formula  case  functional  isotropic ¹⁴N hyperfine coupling a [MHz]  axial ¹⁴N hyperfine coupling b (A∥ = a + 2b) [MHz]  quadrupole coupling eQVzz/h of ¹⁴N [MHz]  field-gradient asymmetry η  net spin on the atom (in its Voronoi cell) [electrons]  net s spin on the atom (in its PAW sphere) [electrons]
hexagonal BN  substitutional C impurity at the N site next to a substitutional O impurity at the N site, at the measured lattice, charge +1, spin 1/2, about Cs symmetry, nucleus: N with 3 B at 1.42 to 1.46 Å, 2.52 Å from the atom with the most spin  hybrid DFT (HSE06)  0.89  1.48  -0.55  0.56  0.028  0.001